{"compound": "monoclinic HfO2(-111) hydroxylated to 2.3 bridged and 2.3 terminal OH groups/nm²", "system": "surface Hf atom (bonded to 6 O, and to O of the adsorbate; 1.6 Å below the adsorbate-free surface's top heavy atom) beside the adsorbed product of the step Ru(dmbd)(CO)3 → Ru(dmbd)(CO)2* + CO (dmbd = 2,3-dimethylbutadiene), coverage 0.76 per nm²", "method": "HSE06 ΔSCF on r2SCAN+rVV10 geometries", "remark": "its lab check passed, but had no case like this; its calibration, in a metal, may not carry over; the product may have lower forms; less sure for a transition metal in a compound", "binding energy Eb of the hafnium 4f7/2 level with respect to the vacuum level of the surface without adsorbates (calibrated to one measured line) [eV]": 21.66}